First-principles data

DFT (PBEsol) predicts that LaPdO4 [No. 2] has a ρ of 6.235 g/cc, a mean nearest-neighbour distance of 1.841 angstrom, a length of lattice vector a of 3.924 angstrom, a cell length b of 3.978 angstrom, a unit-cell parameter c of 6.068 angstrom and an avg. NN distance at the Pd site (4 neighbors) of 1.952 angstrom. r2SCAN meta-GGA predicts that Sr2PbSiCl2 [C2/c] has a ρ of 4.213 g/cc, a mean nearest-neighbour distance of 2.879 angstrom, a length of lattice vector a of 8.076 angstrom, a cell length b of 13.17 angstrom, a unit-cell parameter c of 7.756 angstrom and a lattice parameter β (conventional cell) of 113.0 °. DFT (PBEsol) predicts that Na2HgTe2 [No. 11] has a ρ of 6.048 g/cc, a mean nearest-neighbour distance of 3.028 angstrom, a length of lattice vector a of 6.279 angstrom, a cell length b of 3.214 angstrom, a unit-cell parameter c of 13.82 angstrom and a lattice parameter β (conventional cell) of 98.82 °. r²SCAN+D3(BJ) gives Pb2TiS3Se3 [No. 156] a ρ of 6.056 g/cc, a mean nearest-neighbour distance of 2.644 angstrom, a length of lattice vector a of 3.757 angstrom, a unit-cell parameter c of 17.84 angstrom and an avg. NN distance at the Pb site (6 neighbors) of 2.718 angstrom. r2SCAN meta-GGA predicts that InAlB2As4 [No. 25] has a ρ of 5.009 g/cc, a mean nearest-neighbour distance of 2.248 angstrom, a length of lattice vector a of 3.705 angstrom, a cell length b of 7.421 angstrom, a unit-cell parameter c of 5.584 angstrom and a mean first-shell distance at the As site of 2.226 angstrom. rVV10 predicts that Mg6TeS5 [Cm] has a ρ of 2.341 g/cc, a mean nearest-neighbour distance of 2.469 angstrom, a length of lattice vector a of 7.371 angstrom, a cell length b of 12.70 angstrom, a unit-cell parameter c of 7.057 angstrom and a lattice parameter β (conventional cell) of 111.3 °. DFT (PBEsol) predicts that Tl2LiIrCl6 [No. 87] has a ρ of 5.925 g/cc, a mean nearest-neighbour distance of 2.526 angstrom, a length of lattice vector a of 6.697 angstrom and an avg. NN distance at the Tl site (12 neighbors) of 3.456 angstrom. HSE06 hybrid DFT predicts that K2MnCl5Br [No. 107] has a ρ of 2.623 g/cc, a mean nearest-neighbour distance of 2.571 angstrom, a length of lattice vector a of 7.035 angstrom, a unit-cell parameter c of 9.985 angstrom and an avg. NN distance at the K site (12 neighbors) of 3.527 angstrom. r2SCAN meta-GGA predicts that HfTiB4 [No. 47] has a ρ of 8.071 g/cc, a mean nearest-neighbour distance of 1.985 angstrom, a length of lattice vector a of 3.085 angstrom, a cell length b of 3.369 angstrom, a unit-cell parameter c of 5.336 angstrom and an avg. NN distance at the Ti site (12 neighbors) of 2.438 angstrom. r2SCAN meta-GGA gives Ba3AlO4F [I4/mcm] a ρ of 5.762 g/cc, a mean nearest-neighbour distance of 2.200 angstrom, a length of lattice vector a of 7.223 angstrom, a unit-cell parameter c of 11.53 angstrom and a mean first-shell distance at the Ba site of 2.845 angstrom. r2SCAN meta-GGA predicts that IrPt4 [No. 87] has a ρ of 21.45 g/cc, a mean nearest-neighbour distance of 2.755 angstrom, a length of lattice vector a of 6.199 angstrom, a unit-cell parameter c of 3.918 angstrom and an avg. NN distance at the Ir site (12 neighbors) of 2.766 angstrom. r2SCAN meta-GGA gives CsRb2MgCl5 [Immm] a ρ of 2.929 g/cc, a mean nearest-neighbour distance of 2.804 angstrom, a length of lattice vector a of 4.985 angstrom, a cell length b of 7.562 angstrom, a unit-cell parameter c of 15.20 angstrom and a mean first-shell distance at the Cl site of 2.525 angstrom. r2SCAN meta-GGA predicts that Ti3Mo2Ge3C8 [No. 156] has a ρ of 5.324 g/cc, a mean nearest-neighbour distance of 2.002 angstrom, a length of lattice vector a of 3.245 angstrom, a unit-cell parameter c of 22.22 angstrom and an avg. NN distance at the Ge site (4 neighbors) of 1.996 angstrom. HSE06 hybrid DFT gives Na2ScO6Cl [R-3] a ρ of 3.715 g/cc, a mean nearest-neighbour distance of 1.829 angstrom, a length of lattice vector a of 5.210 angstrom, a unit-cell parameter c of 12.69 angstrom and an avg. NN distance at the Cl site (6 neighbors) of 1.642 angstrom. r2SCAN meta-GGA predicts that Ba2GaO3Br [No. 129] has a ρ of 5.895 g/cc, a mean nearest-neighbour distance of 2.353 angstrom, a length of lattice vector a of 4.028 angstrom, a unit-cell parameter c of 16.40 angstrom and an avg. NN distance at the Ga site (5 neighbors) of 2.010 angstrom. DFT (PBEsol) predicts that AgHfPO5 [No. 15] has a ρ of 6.261 g/cc, a mean nearest-neighbour distance of 1.740 angstrom, a length of lattice vector a of 7.203 angstrom, a cell length b of 8.608 angstrom, a unit-cell parameter c of 7.665 angstrom and a lattice parameter β (conventional cell) of 117.5 °.